ordered WS₁.₅Se₀.₅ (P3̄m1) by PBE+D3(BJ) → energy difference ΔE with respect to the P3m1 ordered configuration 1.090 meV atom⁻¹